Simulation summary

diffusion of the interstitial N along the coincidence interface of Al3Sc(111) with Ti-terminated TiN(111), matched at 1:4 surface cells, rotated by 0°, TiN strained by -3.4% and -3.4%
functional: RPBE
remark: the same calculation in r2SCAN missed its lab check; an idealized interface
E_seg relative to the same defect in bulk Al₃Sc (negative = bound): -0.91 eV

zinc-blende InP in F4̄3m, cubic, Se dopant on a P site paired with a missing In atom, charge -2, atom: In with 3 P at 2.55 to 2.56 Å and 1 Se at 2.65 Å, 2.6 Å from the defect
functional: PBEsol ΔSCF on r²SCAN geometries
remark: such values missed their lab check, which had only other elements; one k-point can split like atoms by about 0.3 eV
change in indium 3d binding energy from its perfect-crystal value: -0.24 eV

diamond cubic Si, Te–vacancy pair, charge 0, spin 1, about C3v symmetry, nucleus: Si with 4 Si at 2.35 to 2.37 Å, 2.37 Å from the atom with the most spin, mean of 6 alike
functional: DFT-HSE06
remark: the ground state is unsure; the isotropic part lacks core polarization
weakest principal silicon-29 hyperfine coupling: -7.45 MHz
intermediate-magnitude principal value of the ²⁹Si hyperfine tensor: -8.25 MHz
²⁹Si principal hyperfine coupling constant of largest magnitude: -14.8 MHz

beta-Si₃N₄, missing N atom paired with a H interstitial defect, on the N site with 3 Si neighbours at a mean 1.74 Å, net spin 1 μB at charge -1 and 0 μB at charge -2, in a metastable form at charge -1
functional: HISS
remark: one charge is never the lowest (negative U); such barriers missed their lab check, and real ones can be far lower
classical barrier to electron trapping by the defect in charge state -1, from configuration-coordinate curves: 0.57 eV
Marcus electron-capture barrier, q = -1: 0.59 eV
Marcus activation energy for hole capture by the defect in charge state -2: 1.74 eV

ZrHfO₄ in Pc, monoclinic, Co dopant on a Hf site, polar orthorhombic phase, Hf and Zr in alternate (001) planes, charge 0, spin 5/2, about C1 symmetry, nucleus: Zr with 7 O at 2.05 to 2.29 Å, 3.65 Å from the atom with the most spin
functional: PBEsol on HSE06 geometries
remark: a lower, rearranged state exists
N↑ − N↓ in the atom's Voronoi cell: 0.012 electrons

Al at the coincidence interface of Cu(111) with two sheets of 2H-MoS2, one solute atom per 1.04 nm², matched at 19:12 surface cells, rotated by 6.6°, MoS2 strained by -0.2% and -0.2%
functional: rev-vdW-DF2
remark: the same calculation in r2SCAN missed its lab check; an idealized interface, with no sites tried inside the MoS2; includes a transfer of charge that parted faces wouldn't have
ΔW_sep per solute atom (Rice-Wang), solute on the MoS₂ fracture surface, negative for embrittlement: 2.30 eV

zincite (ZnO), N interstitial defect, charge 0, spin 1/2, about Cs symmetry, nucleus: O with 4 Zn at 1.95 to 1.98 Å, 2.99 Å from the atom with the most spin, mean of 2 alike
functional: r²SCAN on HSE06 geometries
remark: in a test radical the isotropic part was over 25% off the all-electron value
¹⁷O hyperfine coupling (Axx + Ayy + Azz)/3: -5.61 MHz
anisotropic ¹⁷O hyperfine coupling constant b (A∥ = a + 2b): -1.57 MHz

Ga/Lu co-doped rocksalt AlN with 4.17% Ga and 4.17% Lu on the cation sites, stress-free, one quasi-random Al44Ga2Lu2N48 cell
functional: r²SCAN+rVV10
remark: this method missed its lab check
energy referenced to the wurtzite polymorph: 338.9 meV per formula unit

single H₂ molecule on freestanding graphene with a pore formed by removing two fused rings (ten carbons) and capping each of the 8 edge atoms with one H
functional: RPBE-D3(0) on r²SCAN+rVV10 geometries
remark: r2SCAN+rVV10 missed its lab check on the few such cases measured; partly strain, at r2SCAN+rVV10's lattice constant; only a gas that has settled in a well meets a barrier
energy at the translocation transition state relative to the isolated gas species and membrane: -0.099 eV

single Pd adatom at a densely packed step edge of Pt(100)
functional: transition-state theory on PBEsol with r²SCAN+rVV10's prefactor
remark: the same calculation in r2SCAN+rVV10 missed its lab check on barriers
hopping rate per path for step descent at 25 °C: 7.2e-07 s⁻¹
hopping rate per path for step descent at 100 °C: 0.0040 s⁻¹
hopping rate per path for step descent at 250 °C: 72 s⁻¹
hopping rate per path for step descent at 400 °C: 17000 s⁻¹

Ru substituting for Al at the Σ9 (221)[1-10] symmetric tilt grain boundary in CsCl-type NiAl, 1.35 solute atoms per nm²
functional: RPBE
remark: not checked against measurements; a lower structure may exist
segregation energy from the same sort of site in bulk NiAl (negative if bound) at the most stable site: -0.82 eV

In-Zn-O in the amorphous phase (In:Zn at. ratio 1:5), O atom (bonded to 3 In and 2 Zn; to 3 In and 1 Zn without the defect; 3.14 Å from the defect) at an O vacancy holding one H (charge +1; as H on metal; the missing O was bonded to 1 In and 3 Zn; nearest metals In at 2.0 Å, Zn at 2.1 Å, Zn at 2.3 Å, Zn at 3.1 Å and Zn at 3.2 Å)
functional: DFT-r2SCAN
remark: not checked against measurements; a learned potential made the glass; without the cell's charged background, about 0.2 eV higher per unit of positive charge; with the core hole its sign may differ
initial-state contribution to the O 1s binding energy shift from the average over O atoms in the defect-free film: 0.12 eV
initial-state contribution to the O 1s binding energy shift, referenced to the same atom with no defect present: -0.04 eV

Ga-Zn-O in the amorphous phase (Ga:Zn at. ratio 2:1), O atom (bonded to 2 Ga and 1 Zn; 3.15 Å from the defect) at an O vacancy (charge 0; the missing O was bonded to 3 Ga; nearest metals Ga at 1.4 Å, Ga at 1.5 Å, Ga at 2.8 Å, Ga at 3.4 Å and Ga at 3.6 Å)
functional: LAK on r²SCAN geometries
remark: such values missed their lab check; a learned potential made the glass; includes a lasting rearrangement of the glass
¹⁷O NMR quadrupolar coupling parameter C_Q: 5.75 MHz

surface-hydroxylated m-HfO₂(001) (7.6 OH_br/nm²), O atom (bonded to C, and to Hf of the surface; accepting an H bond from O) of intact adsorbed hexafluoroacetylacetone (enol), coverage 0.95 per nm²
functional: r²SCAN on r²SCAN+rVV10 geometries
remark: at best metastable, as a reacted form is lower
ground-state Bader charge of O: -1.26 e
q_Bader(O) with the core hole (hole charge included): -0.74 e
adsorbate Bader electron gain in the core-hole state (overstates charge transfer): 0.20

clean InAs(110), reaction H2Se(g) → SeH* + H* (dissociative adsorption; SeH goes to the In atom and H to the As atom) at two bonded surface atoms (bare In and bare As), 1.57 nm² cell
functional: ωB97M-V//r²SCAN+rVV10
remark: r2SCAN+rVV10 missed its lab check on barriers
activation energy from the adsorbed state: 0.96 eV
transition-state energy relative to the separated reactants: 0.24 eV
ΔE‡_rev: 1.33 eV

amorphous In-Zn oxide (In:Zn = 1:1), O atom (bonded to 1 In and 3 Zn; 3.32 Å from the defect) at an O vacancy (charge +2; the missing O was bonded to 2 In and 2 Zn; nearest metals In at 2.1 Å, In at 2.2 Å, Zn at 2.4 Å, Zn at 2.7 Å and Zn at 3.3 Å)
functional: HSE06 on r²SCAN geometries
remark: such values missed their lab check; a learned potential made the glass
¹⁷O NMR quadrupolar coupling parameter C_Q: 3.04 MHz